Calculations on the etch step (*N)2(*NH)SiBr + HF(g) → (*N)2SiBrF···*NH2 (HF adding across the Si-N back bond (to *NH)) on (0001) surface of β-Si₃N₄ terminated by NH₂ (6.0 nm⁻²) and NH (6.0 nm⁻²) (1.50 nm² cell) with HSE06-D3(BJ)//r2SCAN+rVV10 with a CCSD(T) cluster correction (remark: not checked against measurements) yield an adsorption energy before reaction (negative if bound) of -0.75 eV.